Computed values

We ran r²SCAN ΔSCF on an O atom (neighbours Zn at 1.93 Å (which has 4 O), Zn at 1.96 Å (4 O), Zn at 2.00 Å (4 O), In at 2.29 Å (5 O); 2.48 Å from the defect) at an O vacancy (charge +2; the missing O was bonded to 1 In, 1 Ga and 2 Zn; nearest metals Zn at 2.1 Å, Zn at 2.1 Å, In at 2.4 Å, Ga at 2.6 Å and In at 3.0 Å) in amorphous phase of In-Ga-Zn-O with 2:1:3 cation stoichiometry (remark: not checked against measurements; a learned potential made the glass; without the cell's charged background, about 0.2 eV higher per unit of positive charge) and found that its ΔEB(O 1s) with respect to the pristine-film O average is 0.41 eV.

We ran r²SCAN+rVV10 on Sr-doped wurtzite ZnO with Sr on 33.3% of cation sites (fully relaxed, single Zn32Sr16O48 SQS, single domain) (remark: not checked against measurements; linear only in small strains) and found that its piezoelectric coefficient e33 is 1.06 C m⁻², its piezoelectric coefficient e31 is -1.37 C m⁻², its piezoelectric coefficient e15 is -0.70 C m⁻² and its e31,f is -2.05 C m⁻².

We ran rev-vdW-DF2 on dissociation of cyclo[C(CH2CH3)(SiCl)CHCHCHCH]* into cyclo[C(CH2CH3)(Si)CHCHCHCH]* and Cl* on the Ru/Si-terminated (110) slab of CsCl-type RuSi (remark: not checked against measurements) and found that its reaction energy with each species adsorbed separately is 0.69 eV.

We ran r²SCAN on r²SCAN+rVV10 geometries on a C atom (in C2HF3O2; bonded to 3 F and C) of reacted CF3COOH (inserted into a surface Si-Si bond) on Si(100)-(2×1), with one Cl on each dimer atom (coverage 0.85 per nm²) (remark: other products may be lower; less sure, as electrons probably drifted into a level that the hole pulls down) and found that its final-state partial charge on C from Bader analysis, including the charge of the core hole is 0.90 e and its Bader electron gain ΔN of the adsorbate in response to core ionization (overestimates the transferred charge) is 0.24.

We ran r²SCAN+rVV10//rev-vdW-DF2 on the reaction CH3CH2CH2* → CH3CHCH2* + H* on Al/Sc-terminated Al3Sc(111) (remark: not checked against measurements) and found that its reaction energy with each species adsorbed separately is 0.03 eV.

When a Cu dopant on a Si site in 4H-silicon carbide (4H polytype, charge -1, spin 1, on the hexagonal site of Si, about C3v symmetry, nucleus: Cu with 4 C at 2.00 to 2.03 Å, part of the defect and with the most spin) is calculated with HSE (remark: not checked against measurements; not fully relaxed), the ⁶³Cu quadrupole coupling constant CQ is 76.2 MHz and the quadrupolar asymmetry parameter ηQ is 0.00.

When monoclinic (P21/c) HfO2 with Sr on 6.25% of the cation sites and compensating vacancies on 3.12% of the O sites (clamped to the polar phase's (111) plane at +2% biaxial strain, in its own lowest orientation, one quasi-random Hf30Sr2O62 cell) is calculated with DFT-LDA (remark: not checked against measurements), the mean strain-clamped static permittivity, electronic plus ionic is 18.5, the ε⊥ at constant strain (long axis ≈55°, twofold axis ≈55° to the film normal, normal within the obtuse monoclinic angle) is 19.8, the ⟨ε∞⟩ is 5.01, the lowest principal static dielectric constant at constant strain is 15.7, the intermediate principal value of the clamped static dielectric tensor is 19.5 and the ε_max^S (static, largest principal value) is 20.4.

When the aqueous equilibrium HBr ⇌ Br⁻ + H⁺ is calculated with LC-ωPBE-D3(BJ)/SMD//B3LYP-D4 with no outer waters and a literature proton hydration energy (remark: the same calculation in ωB97M-V/SMD missed its lab check; the method's mean absolute error on like measurements is 3.8 log units), the negative base-10 logarithm of the acid dissociation constant at 25 °C is -2.7.

When a Zn atom (bonded to 4 O; 2.45 Å from the defect) at interstitial H (charge +1; as a hydroxyl; nearest metals Ga at 2.4 Å, Zn at 2.5 Å, Ga at 2.7 Å, Ga at 2.8 Å and Zn at 2.8 Å) in amorphous ternary oxide containing gallium and zinc in a mole ratio of 2 to 1 is calculated with LAK on r²SCAN geometries (remark: such values missed their lab check; a learned potential made the glass), the C_Q(⁶⁷Zn) is 19.6 MHz.

We ran DD-PBE0 on HSE06 geometries on a Fe dopant on a Ga site in monoclinic gallium(III) oxide (charge +1, spin 2, on the Ga site with 6 O at a mean 2.00 Å, about C1 symmetry, nucleus: Fe with 6 O at 1.84 to 2.16 Å, part of the defect and with the most spin) (remark: transition-metal guests' couplings missed their lab check; the ground state is unsure; the orbital term is left out, and may be large) and found that its isotropic hyperfine constant a of iron-57 is -17.0 MHz and its b(⁵⁷Fe) in A∥ = a + 2b is 3.44 MHz.

We ran RPBE on a single Ru adatom on Mo(110) with 0.25 ML Cr substituted into the top layer (remark: not checked against measurements; the added element's arrangement is assumed) and found that its adatom migration barrier for hopping in the most favourable direction is 0.861 eV and its Ea for exchange with a surface atom is 1.939 eV.

When the reaction N-H* + SiMe(NMe2)3 → N-SiMe(NMe2)2* + HNMe2 (SiMe(NMe2)3 = tris(dimethylamino)(methyl)silane) on non-crystalline Si3N4 with 4.3 surface NH2 and 4.3 surface NH per square nanometer (1.16 nm² supercell, gas pressure 10 Pa) is calculated with transition-state theory on ωB97M-V//r²SCAN+rVV10 (remark: r2SCAN+rVV10 missed its lab check on sticking probabilities; its edge-sharing tetrahedra may be unusually reactive; one patch of a glass that a learned potential made; the slab has a lower form), the Arrhenius activation energy referenced to the adsorbed state at 250 °C is 1.59 eV, the log10(k/s⁻¹) from the adsorbed state at 250 °C is -4.6, the log10 of the backward rate constant (s⁻¹) at 250 °C is -7.5 and the base-10 logarithm of the reactive sticking coefficient, 250 °C is -15.6.

When a C atom (bonded to 3 H and Al; one of 2 alike) of intact adsorbed AlMe2Cl on hydroxyl-terminated MgO(111) with 13.1 bridging OH groups per square nanometer (coverage 1.09 × 10¹⁴ cm⁻²) is calculated with PBEsol ΔSCF on r²SCAN+rVV10 geometries (remark: its lab check passed, but had no case like this), the C 1s XPS peak position on a binding-energy scale zeroed at the adsorbate-free surface's vacuum level and calibrated with one measured line is 286.64 eV.

We ran r²SCAN+rVV10 on a single Nb adatom on monolayer h-BN (without surface reaction) (remark: this method missed its lab check) and found that its single-atom adsorption strength relative to the gas-phase atom (higher = more strongly bound) is 0.93 eV.

We ran HSE06 ΔSCF on r²SCAN+rVV10 geometries on an N atom (bonded to N and C) of gaseous 1,3-diisopropyltriazene (Htriaz) (molecule in vacuo) and found that its N 1s CEBE (vs. vacuum, calibrated to one measured line) is 404.48 eV and its N 1s binding energy shift relative to N bonded to 3 H in gas-phase NH3 is -1.04 eV.

When gas-phase fragmentation of the HNSi⁻ anion to H⁻ and neutral SiN (parent molecule: iminosilylene) is calculated with ωB97M-V//ωB97X-D3(BJ) (remark: not checked against measurements; more diffuse functions might bind the anion more; the ion is at best metastable), the dissociation energy (T = 0 K) is 4.39 eV.